DFT (r2SCAN) gives tetragonal Nb₂TaTi (No. 123) a DOS at the Fermi level of 1.41 per eV per atom.

r²SCAN+U+rVV10 predicts that rhombohedral Mn₂CsSbCl₈ (No. 155) has an electron density-of-states effective mass of 9.6 m_e, a N_c at 300 K of 7.5e+20 cm⁻³, an E(next same-spin CB) − E(lowest CB) of 0.00 eV, a hole effective mass of 9.1 m_e, a DOS effective mass m*_DOS (holes) of 11 m_e and an effective valence band density of states (300 K) of 8.7e+20 cm⁻³.

DFT (r2SCAN) gives Ca3Rh2Si4 (C2/m) a number of 4d electrons per rhodium atom in filled states of 8.5, an occupied Rh 4d band center relative to the Fermi level of -3.23 eV, a number of 3p electrons per silicon atom in filled states of 3.2 and an occupied Si 3p band center relative to the Fermi level of -3.05 eV.

DFT (r2SCAN) predicts that monoclinic PdLaCaSi₂ (No. 12) has a stiffness coefficient c46 of -1.8 GPa.

hybrid DFT (HSE06) predicts that Tl3Sc2PuS6 (C2/m) has a calculated band gap E_g of 1.76 eV.

DFT (r2SCAN) predicts that monoclinic Sn₂RhMg₂ (No. 12) has a number of 4d electrons per rhodium atom in filled states of 8.7, an occupied Rh 4d band center relative to the Fermi level of -2.50 eV, a number of 5s electrons per tin atom in filled states of 1.6, an occupied Sn 5s band center relative to the Fermi level of -7.61 eV, a number of 5p electrons per tin atom in filled states of 3.2 and an occupied Sn 5p band center relative to the Fermi level of -3.00 eV.

DFT (r2SCAN) predicts that monoclinic PdSrF₅ (No. 15) has a number of 4d electrons per palladium atom in filled states of 7.9, a barycentre of the filled part of the Pd 4d band referenced to the valence band edge E_v of -3.07 eV, a number of 2p electrons per fluorine atom in filled states of 5.6 and a barycentre of the filled part of the F 2p band referenced to the valence band edge E_v of -3.97 eV.

r²SCAN+U+rVV10 gives rhombohedral Mn₂Fr₃Br₈ (No. 166) a site-projected magnetic moment of Mn of 4.24 μ_B.

r²SCAN+U shifted to the HSE06 gap predicts that Ca2YWO6 (C2/m) has a n(0) of 2.11, an electronic contribution to the dielectric constant of 4.45, a real refractive index (589 nm) of 2.19, a double refraction at long wavelengths of 0.048, a birefringence value (Δn) at λ = 589 nm of 0.060 and a lowest photon energy with direct absorption coefficient α_dir ≥ 1 μm⁻¹ of 2.51 eV.

r²SCAN+rVV10 predicts that trigonal KRb₂As₂Cl₉ (No. 150) has a minimum arsenic–chlorine bond distance d_min of 2.34 angstrom, a minimum potassium–chlorine bond distance d_min of 3.33 angstrom and a minimum rubidium–chlorine bond distance d_min of 3.48 angstrom.

r²SCAN+rVV10 gives tetragonal GaNaTe₂ (No. 140) an average QTAIM charge of Na of 0.86 e, an average QTAIM charge of Ga of 0.70 e and an average QTAIM charge of Te of -0.78 e.

r²SCAN+rVV10 gives orthorhombic TaI₂Br₂ (No. 71) a number of 5d electrons per tantalum atom in filled states of 3.7, a number of 5p electrons per iodine atom in filled states of 5.1, a barycentre of the filled part of the I 5p band referenced to the valence band edge E_v of -2.48 eV, a number of 4p electrons per bromine atom in filled states of 5.3 and a barycentre of the filled part of the Br 4p band referenced to the valence band edge E_v of -2.61 eV.

DFT (r2SCAN) predicts that orthorhombic Ga₅Ca₆ (No. 71) has a spectral position of the reflectivity minimum of 530 nm and a R at the reflectance dip of 47 %.

r²SCAN+U gives cubic TiMnBa₂O₆ (No. 225) a band gap pressure coefficient of 37.9 meV/GPa, a calculated ∂E_g/∂(ln V) of -6.66 eV, a calculated volume deformation potential of the minimum direct band gap of -6.66 eV, a d ln μ/d ln V of the magnetic moment μ of 0.67 and a bulk modulus under hydrostatic loading of 176 GPa.

DFT (r2SCAN) gives cubic GaLi₄F₇ (No. 216) an average volume of lithium atoms by Bader partitioning of 2.9 Å³, an average volume of gallium atoms by Bader partitioning of 6.6 Å³ and an average volume of fluorine atoms by Bader partitioning of 16.0 Å³.

DFT (r2SCAN) gives orthorhombic Ni₂BaP₄ (No. 70) a real part of the dielectric constant at a wavelength of 633 nm of 7.2 and an imaginary permittivity ε″ at 633 nm of 13.

hybrid DFT (HSE06) predicts that rhombohedral HfK₂Te₃O₁₂ (No. 166) has a calculated band gap E_g of 3.47 eV.

DFT (r2SCAN) gives tetragonal ordered Sr₀.₅Ca₀.₅RhN (No. 115) an average volume of strontium atoms by Bader partitioning of 17.7 Å³, an average volume of calcium atoms by Bader partitioning of 12.5 Å³, an average volume of rhodium atoms by Bader partitioning of 23.7 Å³ and an average volume of nitrogen atoms by Bader partitioning of 12.9 Å³.

r²SCAN+rVV10 gives triclinic C₁₃H₉I₄N (No. 2) a number of 2p electrons per carbon atom in filled states of 2.7, a barycentre of the filled part of the C 2p band referenced to the valence band edge E_v of -5.48 eV, a number of 1s electrons per hydrogen atom in filled states of 0.6, a barycentre of the filled part of the H 1s band referenced to the valence band edge E_v of -6.40 eV, a number of 2p electrons per nitrogen atom in filled states of 2.4 and a barycentre of the filled part of the N 2p band referenced to the valence band edge E_v of -6.79 eV.

DFT (r2SCAN) predicts that orthorhombic Mn₂CaAsN (No. 63) has a splitting between the top valence band and the next same-spin band of 0.05 eV.

DFT (r2SCAN) predicts that EuNbF6 (R-3m) has an atomic volume of 20.9 Å^3/atom.

DFT (r2SCAN) predicts that hexagonal ZnEuGe (No. 194) has a colour parameter L* of 74, a CIELAB red-green coordinate a* of -2, a CIELAB b* (+ yellow, − blue) of 5 and a chroma C* of 5.

DFT (r2SCAN) gives tetragonal AlZn₂Rh₅ (No. 139) an imaginary part of the interband dielectric function at 0.5 eV of 79, an imaginary part of the interband dielectric function at 0.75 eV of 49, an imaginary part of the interband dielectric function at 1 eV of 44, an imaginary part of the interband dielectric function at 1.25 eV of 56, an imaginary part of the interband dielectric function at 1.5 eV of 48 and an imaginary part of the interband dielectric function at 2 eV of 29.

DFT (r2SCAN) predicts that trigonal ordered Ba₀.₅Sr₀.₅AlSi (No. 164) has a Ba-site V_zz of -2.36 ×10²¹ V/m², an EFG asymmetry (Ba) of 0.00, a magnitude of the Ba quadrupole coupling constant of 13.5 MHz, a Ba NQR frequency ν_NQR (highest line) of 6.74 MHz, a Sr-site V_zz of 0.56 ×10²¹ V/m² and an EFG asymmetry (Sr) of 0.00.